Crystal & Space group & System & Functional & Remark & Result \\
\hline
Hf3VN4 & P-6m2 & on the lattice of Hf3NbN4 & r2SCAN & - & density of states within about 0.2 eV of the Fermi level 0.512 states/eV per atom \\
Ca$_2$HfNbSb$_4$ & P2/m & - & HSE06 & - & density of states within about 0.2 eV of the Fermi level 0.408 states/eV per atom \\
MoTiCN & P2/m & - & HSE06 & - & density of states within about 0.2 eV of the Fermi level 0.322 states/eV per atom \\
BaNiS$_3$ & P6$_3$/mmc & - & LDA & - & density of states within about 0.2 eV of the Fermi level 0.445 states/eV per atom \\
Nb5In & P4/mmm & +2.4% biaxial strain in the (001) plane & AM05 & - & density of states within about 0.2 eV of the Fermi level 0.744 states/eV per atom; energy relative to the unstrained cell 16.15 meV/atom; mean in-plane stress, positive in tension 6.196 GPa \\
Cu$_3$PtNi$_2$ & P3m1 & - & v2-sregTM & - & density of states within about 0.2 eV of the Fermi level 0.751 states/eV per atom; spin polarisation near the Fermi level -52.93 %; largest spin moment on one atom 0.598 μB \\
SrZnSi & P63/mmc & - & r2SCAN & - & density of states within about 0.2 eV of the Fermi level 0.191 states/eV per atom \\
Nb5Mo & Cmmm & - & HSE06 & doubtful: it relaxed to a cell whose proportions differ from the given one's by over 8% & density of states within about 0.2 eV of the Fermi level 0.854 states/eV per atom \\
Mg3Y3IrSi2 & P-62m & - & r2SCAN & - & density of states within about 0.2 eV of the Fermi level 0.448 states/eV per atom \\
C15 TiCr$_2$ & - & - & HSE12 & - & density of states within about 0.2 eV of the Fermi level 0.286 states/eV per atom \\
Pt$_3$Au & Cmmm & - & r2SCAN & - & density of states within about 0.2 eV of the Fermi level 1.139 states/eV per atom; Drude plasma energy (mean over directions) 7.129 eV; resistivity times mean free path, ρλ (mean over directions) 5.794 10⁻¹⁶ Ω m² \\
V$_4$MoAl & P4/mmm & - & OFR2 & - & density of states within about 0.2 eV of the Fermi level 0.817 states/eV per atom \\
TaCu & P4/mmm & - & PBEsol & - & density of states within about 0.2 eV of the Fermi level 0.838 states/eV per atom; mean Fermi velocity 5.225 10⁵ m/s; Drude plasma energy (mean over directions) 7.195 eV; Drude plasma energy (in the basal plane) 8.073 eV; Drude plasma energy (along c) 4.995 eV; resistivity times mean free path, ρλ (mean over directions) 6.021 10⁻¹⁶ Ω m² \\
HfTi$_3$Pd$_2$ & P4mm & - & r2SCAN+SOC & - & density of states within about 0.2 eV of the Fermi level 0.620 states/eV per atom \\
WPdNi & Cmcm & - & r2SCAN-L & - & density of states within about 0.2 eV of the Fermi level 0.671 states/eV per atom \\
TiSi2-type titanium digermanide & - & biaxially strained by -1% in the (100) plane & HSE06 & - & density of states within about 0.2 eV of the Fermi level 0.261 states/eV per atom; energy relative to the unstrained cell 3.127 meV/atom; mean in-plane stress, positive in tension -3.416 GPa \\